Relaxed structures from a DFT study of Ru(acac)3 adsorbed on Al/Ru-terminated RuAl(110)

They can include metastable forms and reference structures, such as a clean host or a free molecule. Learned potentials proposed many of the starting structures, and made any amorphous part.

A slab (Al56C15H21O6Ru57, net moment 0.4 μB), relaxed in rev-vdW-DF2 with the first 56 atoms held:
155
Lattice="14.6617 0 0 -4.8872 12.0953 0 0 0 27.5" pbc="T T F"
Al 3.665 0 6
Al 10.996 0 6
Ru 1.222 0.864 6
Ru 8.553 0.864 6
Al 6.109 1.728 6
Al 13.44 1.728 6
Ru 3.665 2.592 6
Ru 10.996 2.592 6
Al 1.222 3.456 6
Al 8.553 3.456 6
Ru -1.222 4.32 6
Ru 6.109 4.32 6
Al 3.665 5.184 6
Al 10.996 5.184 6
Ru 1.222 6.048 6
Ru 8.553 6.048 6
Al -1.222 6.912 6
Al 6.109 6.912 6
Ru 3.665 7.776 6
Ru 10.996 7.776 6
Al 1.222 8.639 6
Al 8.553 8.639 6
Ru -1.222 9.503 6
Ru 6.109 9.503 6
Al -3.665 10.367 6
Al 3.665 10.367 6
Ru 1.222 11.231 6
Ru 8.553 11.231 6
Al 0 0 8.116
Al 7.331 0 8.116
Ru 4.887 0.864 8.116
Ru 12.218 0.864 8.116
Al 2.444 1.728 8.116
Al 9.774 1.728 8.116
Ru 0 2.592 8.116
Ru 7.331 2.592 8.116
Al 4.887 3.456 8.116
Al 12.218 3.456 8.116
Ru 2.444 4.32 8.116
Ru 9.774 4.32 8.116
Al 0 5.184 8.116
Al 7.331 5.184 8.116
Ru -2.444 6.048 8.116
Ru 4.887 6.048 8.116
Al 2.444 6.912 8.116
Al 9.774 6.912 8.116
Ru 0 7.776 8.116
Ru 7.331 7.776 8.116
Al -2.444 8.639 8.116
Al 4.887 8.639 8.116
Ru 2.444 9.503 8.116
Ru 9.774 9.503 8.116
Al 0 10.367 8.116
Al 7.331 10.367 8.116
Ru -2.444 11.231 8.116
Ru 4.887 11.231 8.116
Al 3.675 0.011 10.204
Ru 1.232 0.864 10.207
Ru 8.526 0.87 10.207
Al 6.101 1.731 10.219
Al 13.453 1.746 10.193
Ru 3.657 2.591 10.197
Ru 11.007 2.593 10.198
Al 1.218 3.458 10.21
Ru -1.218 4.343 10.206
Ru 6.119 4.317 10.229
Al 3.658 5.175 10.201
Al 10.976 5.163 10.228
Ru 1.218 6.05 10.204
Al -1.217 6.929 10.195
Al 6.116 6.932 10.231
Ru 3.659 7.765 10.197
Ru 10.985 7.765 10.236
Al 1.218 8.642 10.205
Ru -1.218 9.52 10.197
Ru 6.107 9.495 10.205
Al -3.676 10.364 10.202
Al 3.658 10.361 10.207
Ru 1.218 11.23 10.2
Ru 8.566 11.244 10.197
Al 6.101 12.091 10.185
Al 8.553 3.457 10.276
Ru 8.55 6.047 10.309
Al 8.546 8.643 10.303
Al 9.823 1.655 12.223
Al 7.317 10.401 12.243
Al 0.037 0.017 12.328
Ru 12.257 0.843 12.269
Ru 4.874 0.862 12.298
Al 2.446 1.726 12.349
Ru 0.003 2.592 12.305
Al 12.242 3.428 12.294
Al 4.878 3.456 12.283
Ru 2.447 4.305 12.31
Al 0.035 5.182 12.347
Al 7.234 5.244 12.338
Ru -2.381 6.003 12.268
Ru 4.826 6.052 12.278
Al 2.408 6.903 12.338
Al 9.811 6.91 12.336
Ru -0.016 7.789 12.3
Al 4.83 8.648 12.302
Al -2.45 8.653 12.272
Ru 2.415 9.486 12.307
Al -0.003 10.374 12.342
Ru -2.424 11.234 12.271
Ru 4.878 11.232 12.286
Al 2.433 12.04 12.326
Ru 9.819 4.202 12.436
Ru 7.359 2.494 12.514
Ru 9.784 9.56 12.456
Ru 7.231 7.886 12.56
O 8.18 4.92 13.961
H 6.43 2.202 14.132
C 8.286 3.494 14.172
O 10.038 7.117 14.183
C 10.246 8.521 14.373
H 9.913 2.106 14.547
C 9.699 3.184 14.488
C 7.675 8.854 14.5
C 9.077 9.334 14.517
O 7.389 7.528 14.664
C 7.139 2.823 14.856
H -2.305 8.292 14.85
H 6.732 10.791 14.901
H 5.664 9.374 15.118
H 9.222 10.275 15.06
H 12.128 2.475 15.187
C -3.208 8.79 15.242
C 6.691 9.742 15.242
H 6.458 3.553 15.311
H -3.006 9.87 15.305
C 10.509 3.905 15.437
Ru 8.703 6.224 15.463
H 7.476 2.071 15.581
C 11.829 3.305 15.844
H 12.614 4.074 15.828
O 10.196 4.994 16.025
H 11.26 8.386 16.249
H 6.948 9.717 16.318
O 7.255 5.37 16.554
H 11.75 2.93 16.878
O 9.173 7.522 16.92
H 4.795 5.205 17.527
C 6.839 5.819 17.689
C 8.525 7.643 18.023
C 5.633 5.098 18.232
H 5.85 4.022 18.318
C 7.411 6.878 18.407
H 9.069 9.684 18.398
C 9.05 8.723 18.934
H 5.328 5.482 19.212
H 10.089 8.493 19.218
H 6.954 7.125 19.364
H 8.446 8.828 19.843

A slab (Al56C15H21O6Ru57, net moment 0.3 μB), relaxed in rev-vdW-DF2 with the first 56 atoms held:
155
Lattice="14.6617 0 0 -4.8872 12.0953 0 0 0 27.5" pbc="T T F"
Al 3.665 0 6
Al 10.996 0 6
Ru 1.222 0.864 6
Ru 8.553 0.864 6
Al 6.109 1.728 6
Al 13.44 1.728 6
Ru 3.665 2.592 6
Ru 10.996 2.592 6
Al 1.222 3.456 6
Al 8.553 3.456 6
Ru -1.222 4.32 6
Ru 6.109 4.32 6
Al 3.665 5.184 6
Al 10.996 5.184 6
Ru 1.222 6.048 6
Ru 8.553 6.048 6
Al -1.222 6.912 6
Al 6.109 6.912 6
Ru 3.665 7.776 6
Ru 10.996 7.776 6
Al 1.222 8.639 6
Al 8.553 8.639 6
Ru -1.222 9.503 6
Ru 6.109 9.503 6
Al -3.665 10.367 6
Al 3.665 10.367 6
Ru 1.222 11.231 6
Ru 8.553 11.231 6
Al 0 0 8.116
Al 7.331 0 8.116
Ru 4.887 0.864 8.116
Ru 12.218 0.864 8.116
Al 2.444 1.728 8.116
Al 9.774 1.728 8.116
Ru 0 2.592 8.116
Ru 7.331 2.592 8.116
Al 4.887 3.456 8.116
Al 12.218 3.456 8.116
Ru 2.444 4.32 8.116
Ru 9.774 4.32 8.116
Al 0 5.184 8.116
Al 7.331 5.184 8.116
Ru -2.444 6.048 8.116
Ru 4.887 6.048 8.116
Al 2.444 6.912 8.116
Al 9.774 6.912 8.116
Ru 0 7.776 8.116
Ru 7.331 7.776 8.116
Al -2.444 8.639 8.116
Al 4.887 8.639 8.116
Ru 2.444 9.503 8.116
Ru 9.774 9.503 8.116
Al 0 10.367 8.116
Al 7.331 10.367 8.116
Ru -2.444 11.231 8.116
Ru 4.887 11.231 8.116
Al 3.662 0.003 10.208
Ru 1.23 0.88 10.198
Ru 8.553 0.852 10.204
Al 6.104 1.723 10.207
Al 13.439 1.726 10.208
Ru 3.667 2.588 10.206
Ru 11.018 2.602 10.198
Al 8.556 3.448 10.185
Al 1.233 3.467 10.205
Ru -1.209 4.322 10.209
Ru 6.096 4.325 10.214
Al 3.641 5.174 10.157
Al 11.011 5.2 10.194
Ru 8.558 6.044 10.207
Ru 1.211 6.053 10.204
Al -1.228 6.914 10.205
Ru 3.671 7.766 10.233
Ru 10.998 7.797 10.207
Al 1.217 8.634 10.201
Al 8.525 8.614 10.224
Ru -1.225 9.505 10.204
Al -3.66 10.383 10.2
Al 3.666 10.384 10.234
Ru 1.214 11.224 10.198
Ru 8.544 11.217 10.234
Al 10.996 0.007 10.298
Al 6.113 6.918 10.274
Ru 6.097 9.505 10.311
Al 9.768 1.759 12.239
Al -0.006 0.015 12.269
Al 7.277 0.015 12.304
Ru 4.863 0.85 12.309
Al 2.45 1.757 12.349
Ru 0.036 2.602 12.285
Ru 7.332 2.6 12.282
Al 4.901 3.404 12.343
Al 12.266 3.472 12.328
Ru 9.822 4.296 12.272
Ru 2.498 4.36 12.291
Al 7.388 5.13 12.254
Al 0.028 5.175 12.349
Ru -2.43 6.052 12.305
Al 2.417 6.931 12.316
Al 9.798 6.88 12.293
Ru -0.016 7.767 12.307
Al -2.43 8.652 12.342
Al 4.771 8.696 12.344
Ru 2.373 9.519 12.285
Ru 9.812 9.454 12.265
Al -0.044 10.367 12.339
Al 7.344 10.369 12.326
Ru -2.463 11.255 12.303
Ru 4.881 5.976 12.397
Ru 12.238 0.915 12.456
Ru 7.359 7.657 12.462
Ru 4.795 11.343 12.555
O 5.649 8.304 13.949
C 5.633 6.83 14.19
O 7.603 10.528 14.166
C 7.082 6.512 14.385
C 7.831 11.93 14.368
C 10.157 0.241 14.497
C 11.571 0.676 14.521
H 7.28 5.427 14.483
O 4.936 11.024 14.664
H 9.945 11.668 14.819
H 9.284 2.213 14.885
H 8.157 0.839 15.083
H 11.744 1.608 15.071
H 9.532 5.795 15.064
C 13.939 0.077 15.226
C 9.196 1.166 15.223
H 3.688 6.807 15.191
H 14.155 1.153 15.304
H 4.606 5.276 15.26
C 4.69 6.373 15.295
C 7.92 7.229 15.333
Ru 6.199 9.648 15.415
C 9.223 6.6 15.749
H 10.018 7.359 15.794
O 7.616 8.312 15.94
H 8.862 11.754 16.228
H 9.434 1.129 16.302
H 5.094 6.661 16.281
O 4.64 8.984 16.475
H 9.105 6.177 16.761
O 6.747 10.927 16.865
H 2.096 9.241 17.219
C 4.186 9.558 17.534
C 6.053 11.181 17.916
C 2.852 9.032 17.992
H 2.901 7.939 18.106
C 4.825 10.585 18.245
H 11.738 1.048 18.251
C 11.544 0.127 18.822
H 2.531 9.482 18.938
H 4.33 10.941 19.148
H 7.628 11.867 19.197
H 10.896 0.359 19.674

A slab (Al56C15H21O6Ru57), relaxed in rev-vdW-DF2 with the first 56 atoms held:
155
Lattice="14.6617 0 0 -4.8872 12.0953 0 0 0 27.5" pbc="T T F"
Al 3.665 0 6
Al 10.996 0 6
Ru 1.222 0.864 6
Ru 8.553 0.864 6
Al 6.109 1.728 6
Al 13.44 1.728 6
Ru 3.665 2.592 6
Ru 10.996 2.592 6
Al 1.222 3.456 6
Al 8.553 3.456 6
Ru -1.222 4.32 6
Ru 6.109 4.32 6
Al 3.665 5.184 6
Al 10.996 5.184 6
Ru 1.222 6.048 6
Ru 8.553 6.048 6
Al -1.222 6.912 6
Al 6.109 6.912 6
Ru 3.665 7.776 6
Ru 10.996 7.776 6
Al 1.222 8.639 6
Al 8.553 8.639 6
Ru -1.222 9.503 6
Ru 6.109 9.503 6
Al -3.665 10.367 6
Al 3.665 10.367 6
Ru 1.222 11.231 6
Ru 8.553 11.231 6
Al 0 0 8.116
Al 7.331 0 8.116
Ru 4.887 0.864 8.116
Ru 12.218 0.864 8.116
Al 2.444 1.728 8.116
Al 9.774 1.728 8.116
Ru 0 2.592 8.116
Ru 7.331 2.592 8.116
Al 4.887 3.456 8.116
Al 12.218 3.456 8.116
Ru 2.444 4.32 8.116
Ru 9.774 4.32 8.116
Al 0 5.184 8.116
Al 7.331 5.184 8.116
Ru -2.444 6.048 8.116
Ru 4.887 6.048 8.116
Al 2.444 6.912 8.116
Al 9.774 6.912 8.116
Ru 0 7.776 8.116
Ru 7.331 7.776 8.116
Al -2.444 8.639 8.116
Al 4.887 8.639 8.116
Ru 2.444 9.503 8.116
Ru 9.774 9.503 8.116
Al 0 10.367 8.116
Al 7.331 10.367 8.116
Ru -2.444 11.231 8.116
Ru 4.887 11.231 8.116
Al 3.67 0.012 10.198
Al 11.013 0.006 10.22
Ru 8.542 0.848 10.192
Ru 1.223 0.877 10.204
Al 6.103 1.732 10.21
Ru 3.662 2.608 10.216
Ru 11.001 2.598 10.24
Al 1.208 3.438 10.247
Al 8.548 3.446 10.207
Ru -1.23 4.306 10.236
Ru 6.107 4.322 10.207
Al 3.665 5.186 10.212
Al 11.011 5.214 10.237
Ru 1.215 6.044 10.229
Ru 8.554 6.03 10.209
Al 6.118 6.912 10.209
Ru 3.68 7.785 10.188
Ru 11 7.771 10.214
Al 1.221 8.643 10.204
Al 8.544 8.618 10.2
Ru -1.199 9.51 10.205
Ru 6.104 9.507 10.208
Al -3.656 10.368 10.185
Al 3.664 10.365 10.19
Ru 1.225 11.235 10.208
Ru 8.54 11.213 10.205
Al 13.431 1.706 10.3
Al -1.233 6.923 10.301
Al 9.768 1.7 12.246
Al -0.055 5.173 12.219
Al -4.867 12.049 12.217
Al 7.32 0.007 12.343
Ru 4.884 0.866 12.307
Al 2.466 1.716 12.316
Ru 7.33 2.578 12.299
Al 4.889 3.466 12.337
Al 12.233 3.474 12.278
Ru 2.46 4.294 12.311
Ru 9.747 4.369 12.281
Al 7.314 5.173 12.332
Ru 4.884 6.065 12.299
Al 2.459 6.947 12.25
Al 9.749 6.935 12.313
Ru 7.326 7.769 12.315
Al 4.892 8.635 12.341
Al -2.453 8.69 12.255
Ru 2.471 9.522 12.279
Ru 9.761 9.502 12.274
Al 7.301 10.338 12.329
Al 0.026 10.383 12.333
Ru -2.426 11.234 12.284
Ru 4.852 11.214 12.278
Ru 12.201 0.777 12.512
Ru 0.04 2.538 12.46
Ru 0.03 7.838 12.46
Ru 12.162 6.175 12.599
O 0.517 5.314 13.942
O 11.872 3.267 14.072
C 11.515 1.921 14.321
C 0.651 6.683 14.31
C -0.52 7.472 14.532
H 9.4 2.414 14.611
C -1.909 6.995 14.59
C 12.521 0.951 14.677
O -0.027 2.215 14.689
C 13.939 1.085 14.758
O -2.203 5.692 14.763
H 2.758 6.43 14.813
Ru -0.975 4.03 14.91
H -3.796 12.005 14.883
H -2.804 8.949 14.996
H 12.135 0.043 15.15
C 10.213 1.845 15.101
H -0.34 8.398 15.09
H 9.879 0.804 15.22
C 1.86 6.953 15.184
H 10.757 7.557 15.218
H 2.074 8.031 15.213
H 9.364 11.066 15.172
C -2.87 7.903 15.338
C -4.808 12.04 15.323
H 10.375 2.312 16.085
O 0.54 4.416 16.201
H 1.662 6.587 16.203
H 0.198 0.137 16.405
O 12.628 3.237 16.433
H -2.608 7.872 16.412
H 2.866 3.761 17.173
C 0.732 3.803 17.307
C 13.123 2.842 17.555
C 2.094 4.024 17.911
H 11.746 1.246 17.952
C -0.218 3.012 17.975
H 2.23 5.089 18.156
C 12.127 2.15 18.451
H 11.265 2.811 18.626
H 2.239 3.43 18.821
H 0.066 2.588 18.937
H 12.569 1.871 19.414

A slab (Al56C15H21O6Ru57), relaxed in rev-vdW-DF2 with the first 56 atoms held:
155
Lattice="14.6617 0 0 -4.8872 12.0953 0 0 0 27.5" pbc="T T F"
Al 3.665 0 6
Al 10.996 0 6
Ru 1.222 0.864 6
Ru 8.553 0.864 6
Al 6.109 1.728 6
Al 13.44 1.728 6
Ru 3.665 2.592 6
Ru 10.996 2.592 6
Al 1.222 3.456 6
Al 8.553 3.456 6
Ru -1.222 4.32 6
Ru 6.109 4.32 6
Al 3.665 5.184 6
Al 10.996 5.184 6
Ru 1.222 6.048 6
Ru 8.553 6.048 6
Al -1.222 6.912 6
Al 6.109 6.912 6
Ru 3.665 7.776 6
Ru 10.996 7.776 6
Al 1.222 8.639 6
Al 8.553 8.639 6
Ru -1.222 9.503 6
Ru 6.109 9.503 6
Al -3.665 10.367 6
Al 3.665 10.367 6
Ru 1.222 11.231 6
Ru 8.553 11.231 6
Al 0 0 8.116
Al 7.331 0 8.116
Ru 4.887 0.864 8.116
Ru 12.218 0.864 8.116
Al 2.444 1.728 8.116
Al 9.774 1.728 8.116
Ru 0 2.592 8.116
Ru 7.331 2.592 8.116
Al 4.887 3.456 8.116
Al 12.218 3.456 8.116
Ru 2.444 4.32 8.116
Ru 9.774 4.32 8.116
Al 0 5.184 8.116
Al 7.331 5.184 8.116
Ru -2.444 6.048 8.116
Ru 4.887 6.048 8.116
Al 2.444 6.912 8.116
Al 9.774 6.912 8.116
Ru 0 7.776 8.116
Ru 7.331 7.776 8.116
Al -2.444 8.639 8.116
Al 4.887 8.639 8.116
Ru 2.444 9.503 8.116
Ru 9.774 9.503 8.116
Al 0 10.367 8.116
Al 7.331 10.367 8.116
Ru -2.444 11.231 8.116
Ru 4.887 11.231 8.116
Al 3.675 0.017 10.198
Al 11.004 0.006 10.202
Ru 1.219 0.87 10.212
Ru 8.541 0.852 10.191
Al 6.103 1.731 10.209
Ru 3.664 2.61 10.208
Ru 11.005 2.606 10.235
Al 8.549 3.449 10.208
Ru 6.108 4.321 10.205
Al 3.664 5.189 10.212
Al 11.014 5.214 10.244
Ru 1.209 6.038 10.231
Ru 8.554 6.031 10.208
Al 6.115 6.911 10.209
Ru 3.678 7.788 10.189
Ru 10.998 7.77 10.21
Al 1.216 8.638 10.202
Al 8.543 8.622 10.199
Ru -1.204 9.516 10.201
Ru 6.104 9.504 10.208
Al -3.664 10.367 10.18
Al 3.665 10.367 10.191
Ru 1.227 11.233 10.208
Ru 8.535 11.216 10.2
Al 13.437 1.709 10.297
Al 1.208 3.428 10.255
Ru -1.22 4.308 10.265
Al -1.23 6.921 10.3
Al 9.77 1.709 12.248
Al 2.451 6.939 12.242
Al -2.46 8.682 12.244
Al 9.787 12.053 12.233
Al 7.332 0.001 12.345
Ru 4.896 0.867 12.31
Al 2.483 1.712 12.305
Ru 7.334 2.576 12.299
Al 4.899 3.466 12.334
Al 12.236 3.473 12.288
Ru 2.471 4.287 12.302
Ru 9.745 4.365 12.286
Al -0.03 5.168 12.266
Al 7.313 5.175 12.333
Ru 4.884 6.067 12.299
Al 9.741 6.936 12.309
Ru 7.321 7.772 12.31
Al 4.888 8.642 12.343
Ru 2.468 9.516 12.276
Ru 9.759 9.513 12.27
Al 7.306 10.343 12.331
Al 0.028 10.389 12.33
Ru -2.423 11.222 12.269
Ru 4.868 11.224 12.274
Ru 0.01 7.843 12.447
Ru 12.203 0.795 12.457
Ru 0.074 2.461 12.61
Ru 12.148 6.178 12.607
O 0.43 5.371 14.027
O 11.902 3.282 14.084
C 11.69 1.909 14.341
C 0.578 6.751 14.325
C 12.814 1.05 14.547
C -0.589 7.55 14.532
C -0.406 1.376 14.552
C -1.996 7.112 14.579
H 9.553 2.173 14.681
O 0.104 2.608 14.804
O -2.356 5.831 14.811
H 2.692 6.505 14.791
H 9.985 11.385 14.842
H -2.818 9.118 14.897
H 1.53 0.49 14.997
Ru -1.088 4.229 15.02
H 12.58 0.118 15.076
C 10.423 1.665 15.136
H 10.68 7.78 15.141
H 2.043 8.139 15.098
H -0.401 8.489 15.067
C 0.464 0.304 15.191
H 10.198 0.59 15.196
C 1.812 7.065 15.151
C -2.935 8.087 15.271
H 10.538 2.09 16.143
H 1.642 6.773 16.196
H 0.294 0.348 16.283
O 0.214 4.886 16.419
H -2.696 8.083 16.35
O 12.496 3.362 16.491
C 0.354 4.405 17.599
C 12.911 3.105 17.68
H 2.465 4.753 17.718
H 11.807 1.303 18.058
C -0.532 3.519 18.226
C 1.569 4.902 18.338
C 11.952 2.295 18.514
H 10.969 2.788 18.538
H 1.477 5.983 18.528
H -0.3 3.207 19.243
H 1.698 4.387 19.297
H 12.315 2.166 19.54

A slab (Al56C15H21O6Ru57), relaxed in rev-vdW-DF2 with the first 56 atoms held:
155
Lattice="14.6617 0 0 -4.8872 12.0953 0 0 0 27.5" pbc="T T F"
Al 3.665 0 6
Al 10.996 0 6
Ru 1.222 0.864 6
Ru 8.553 0.864 6
Al 6.109 1.728 6
Al 13.44 1.728 6
Ru 3.665 2.592 6
Ru 10.996 2.592 6
Al 1.222 3.456 6
Al 8.553 3.456 6
Ru -1.222 4.32 6
Ru 6.109 4.32 6
Al 3.665 5.184 6
Al 10.996 5.184 6
Ru 1.222 6.048 6
Ru 8.553 6.048 6
Al -1.222 6.912 6
Al 6.109 6.912 6
Ru 3.665 7.776 6
Ru 10.996 7.776 6
Al 1.222 8.639 6
Al 8.553 8.639 6
Ru -1.222 9.503 6
Ru 6.109 9.503 6
Al -3.665 10.367 6
Al 3.665 10.367 6
Ru 1.222 11.231 6
Ru 8.553 11.231 6
Al 0 0 8.116
Al 7.331 0 8.116
Ru 4.887 0.864 8.116
Ru 12.218 0.864 8.116
Al 2.444 1.728 8.116
Al 9.774 1.728 8.116
Ru 0 2.592 8.116
Ru 7.331 2.592 8.116
Al 4.887 3.456 8.116
Al 12.218 3.456 8.116
Ru 2.444 4.32 8.116
Ru 9.774 4.32 8.116
Al 0 5.184 8.116
Al 7.331 5.184 8.116
Ru -2.444 6.048 8.116
Ru 4.887 6.048 8.116
Al 2.444 6.912 8.116
Al 9.774 6.912 8.116
Ru 0 7.776 8.116
Ru 7.331 7.776 8.116
Al -2.444 8.639 8.116
Al 4.887 8.639 8.116
Ru 2.444 9.503 8.116
Ru 9.774 9.503 8.116
Al 0 10.367 8.116
Al 7.331 10.367 8.116
Ru -2.444 11.231 8.116
Ru 4.887 11.231 8.116
Ru 1.23 0.868 10.188
Ru 8.526 0.874 10.221
Al 6.103 1.729 10.223
Al 13.439 1.735 10.211
Ru 3.654 2.576 10.179
Ru 10.998 2.591 10.217
Al 1.222 3.454 10.213
Ru -1.21 4.331 10.206
Ru 6.114 4.32 10.227
Al 3.657 5.173 10.175
Al 10.999 5.172 10.207
Ru 1.229 6.048 10.208
Ru 8.535 6.06 10.221
Al -1.2 6.92 10.197
Al 6.087 6.894 10.203
Ru 11.025 7.782 10.196
Al 1.225 8.634 10.197
Al 8.608 8.662 10.215
Ru -1.219 9.506 10.203
Al -3.671 10.358 10.226
Al 3.652 10.359 10.177
Ru 1.217 11.231 10.203
Al -1.224 12.088 10.213
Al 6.099 12.093 10.204
Al 8.543 3.449 10.256
Ru 3.686 7.776 10.258
Ru 6.113 9.467 10.288
Ru 8.535 11.223 10.263
Al 4.874 3.407 12.227
Al 9.869 6.873 12.209
Ru 4.804 11.212 12.244
Al 0.028 0.009 12.254
Al 7.279 0.024 12.328
Ru 4.861 0.851 12.297
Ru 12.166 0.932 12.3
Al 2.431 1.737 12.335
Al 9.73 1.696 12.302
Ru 0.007 2.587 12.305
Al 12.248 3.49 12.325
Ru 2.487 4.33 12.284
Ru 9.822 4.28 12.305
Al 0.053 5.172 12.349
Al 7.359 5.23 12.301
Ru 4.884 6.014 12.336
Ru -2.37 6.064 12.282
Al 2.444 6.911 12.346
Ru 0.017 7.773 12.307
Ru 7.341 7.877 12.304
Al -2.417 8.659 12.322
Ru 2.426 9.502 12.286
Al -0.013 10.37 12.336
Ru -2.449 11.242 12.293
Al 7.283 10.452 12.42
Ru 9.808 9.399 12.533
Ru 7.308 2.628 12.6
Al 4.843 8.607 12.577
O 7.939 5.079 14.137
O 7.467 11.117 14.197
O 7.701 8.246 14.291
C 7.829 3.693 14.424
Ru 6.482 6.567 14.43
C 9.077 8.5 14.405
O 5.146 8.142 14.648
C 6.525 3.149 14.749
C 9.454 9.877 14.734
H 9.955 3.558 14.837
H 9.689 6.436 14.808
C 8.618 11.009 14.812
O 5.116 5.128 14.892
H 4.78 10.782 14.906
H 13.857 1.014 15.039
H 3.255 3.386 15.086
C 5.335 3.871 15.075
H 6.544 2.147 15.188
C 9.815 7.449 15.218
H 3.273 9.909 15.231
C 8.992 3.265 15.294
H 10.888 7.681 15.26
H 10.396 9.973 15.28
H 9.002 2.177 15.445
C 13.899 0.093 15.648
C 4.279 10.111 15.636
H 4.306 2.051 15.655
C 4.165 3.139 15.665
C 5.064 8.84 15.747
H -4.648 12.08 16.082
H 9.403 7.437 16.243
H 8.911 3.772 16.274
H 13.159 0.208 16.457
O 6.902 6.485 16.46
H 4.197 10.629 16.599
H 3.997 3.486 16.697
C 5.638 8.473 16.966
C 6.447 7.358 17.277
H 5.417 9.138 17.8
C 6.855 7.137 18.713
H 7.94 6.967 18.764
H 6.368 6.224 19.089
H 6.581 7.977 19.361
